DFT results

- [Ru(H2O)6]³⁺(aq) + C3H6NO3⁻(aq) ⇌ [Ru(C3H6NO3)(H2O)4]²⁺(aq) + 2 H2O, ligand, in any protonation state: L-serinate: PBE0-D3(BJ)/SMD//B3LYP-D4 with no outer waters (remark: the same calculation in ωB97M-V/SMD missed its lab check; the method's mean absolute error on like measurements is 8.8 log units) base-10 logarithm of the binding constant K at 25 °C 32.2
- In-substituted SiGe (F-43m, 1.56% In occupancy on the Ge site, 3.7×10²⁰ cm⁻³), ordered-alloy model without spin-orbit coupling, periodic arrangement of neutral dopant atoms, undoped bulk r2SCAN cell dimensions: TASK on r²SCAN geometries (remark: not checked against measurements) L-valley energy relative to the conduction band minimum in the undoped host 0.541 eV, Δ(E_L − E_c) of the L conduction valley on doping -0.005 eV
- InF3(s) [R-3c], etch reaction InF3(s) + Hhfac(g) → InF2(hfac)(g) + HF(g): rev-vdW-DF2//r²SCAN+rVV10 (remark: only r2SCAN+rVV10 has a lab check's verdict) net reaction energy per atom removed 2.29 eV
- clean Cu(111) vs. SiOCH modelled as methylated a-SiO2 with 2.8 Si-CH3/nm² and 1.4 OH/nm², initial uptake of HfCl4 after the inhibitor bis(dimethylamino)dimethylsilane (100 Pa; a full layer wherever it stays), at 10 Pa precursor: transition-state theory on rev-vdW-DF2//r²SCAN+rVV10 (no better than guessing on published processes) (remark: this method missed its lab check on sticking probabilities; first steps on ideal surfaces, not a film's selectivity; one patch of a glass that a learned potential made; the limits are for a further step that takes 1 s or no time; the slab may have a lower form; this approach missed its lab check on selectivity) lower bound on the uptake rate on Cu(111) relative to that on SiOCH at 150 °C, as log10 -1.8, lower bound on the uptake rate on Cu(111) relative to that on SiOCH at 250 °C, as log10 -3.8, lower bound on the uptake rate on Cu(111) relative to that on SiOCH at 350 °C, as log10 -5.1, upper limit of log10 of the uptake rate on Cu(111) over that on SiOCH at 150 °C 7.0, upper limit of log10 of the uptake rate on Cu(111) over that on SiOCH at 250 °C 6.4, upper limit of log10 of the uptake rate on Cu(111) over that on SiOCH at 350 °C 5.9
- SrAs3 [C2/m], r2SCAN structure, axes c < b < a: LAK + Boltzmann transport with a constant mean free path (remark: the same calculation in r2SCAN missed its lab check; without dispersion, so weakly bound layers or chains may lie too far apart; its Fermi surface is small, so slight doping could change this greatly; the mean Hall coefficient's sign depends on the scattering that is assumed; so anisotropic that a polycrystal's value can lie far from the mean) direction-averaged ordinary low-field Hall coefficient R_H at 295 K (negative for electrons) -604 ×10⁻¹⁰ m³/C
- gaseous GeFI3, name: fluorotriiodogermane: r²SCAN-D4//ωB97X-D3(BJ) (remark: not checked against measurements; probably a little low, as the bonds to iodine come out too short) vertical electron affinity 1.60 eV, vertical electron detachment energy of the anion 3.17 eV
- reaction [Cu(H2O)4]⁺ + H2NSO3⁻ ⇌ [Cu(H2NSO3)(H2O)3] + H2O in water, ligand, in any protonation state: sulfamate: ωB97M-V/C-PCM//B3LYP-D4 with no outer waters (remark: the same calculation in ωB97M-V/SMD missed its lab check) base-10 logarithm of the binding constant K at 25 °C 4.4
- InP [F-43m], (111) CTB, rotation-type twin, free-carrier density 10×10²⁰ h⁺/cm³: r2SCAN meta-GGA (remark: not checked against measurements) fault energy per unit area 9.8 mJ/m²
- the reaction Al(CH3)3* → Al(CH3)2* + CH3* on Mo(111): r²SCAN+rVV10//rev-vdW-DF2 (remark: the same calculation in rev-vdW-DF2 missed its lab check) forward barrier E_a,fwd, referenced to the adsorbed reactant 0.44 eV, saddle-point energy with respect to the gaseous reactant -3.17 eV
- antipolar Pbca phase of Hf0.5Zr0.5O2 with Gd substituted on 6.25% of the cation sites and 1.56% of the O sites vacant for charge compensation, Hf15Zr15Gd2O63 SQS supercell, one configuration, matched to the polar phase's (111) plane at +1% biaxial strain, own lowest-energy orientation: r²SCAN+rVV10 effective CN of Gd 6.5, average bond distance of Gd to its bonded neighbors 2.303 Å, effective CN of Hf 6.8, average bond distance of Hf to its bonded neighbors 2.140 Å, effective CN of Zr 6.7, average bond distance of Zr to its bonded neighbors 2.153 Å
- TiN(001)/amorphous Al2O3/TiN(001) with an excess of 5.2 O atoms nm⁻², Al atom (bonded to 1 H at 1.68 Å and 3 O at 1.74 to 1.80 Å; bonded to the added H; 2.8 Å into the amorphous Al2O3 from the electrode's outer plane) at H on O's site (1.8 Å into the amorphous Al2O3 from the electrode's outer plane) in a stack: LAK ΔSCF on r²SCAN geometries (remark: atoms' shifts narrowly missed their lab check; one small model of the interface; the stack has a lower, rebuilt form; the shift's zero is unsure by a few tenths of an eV; the frozen core made Al's shifts 12% off in test molecules) Al 2p XPS chemical shift from the mean binding energy 3–5.5 Å from the metal electrode in defect-free amorphous Al2O3 -0.11 eV
- In-Ga-O in the amorphous phase (In:Ga at. ratio 2:1), O atom (bonded to 2 In and 1 Ga; 3.46 Å from the defect) at interstitial H (charge +1; as a hydroxyl; nearest metals Ga at 2.4 Å, In at 2.4 Å, Ga at 2.6 Å, Ga at 2.6 Å and In at 2.8 Å): HSE06 on r²SCAN geometries (remark: such values missed their lab check; a learned potential made the glass; includes a lasting rearrangement of the glass) ¹⁷O quadrupolar coupling constant C_Q 5.52 MHz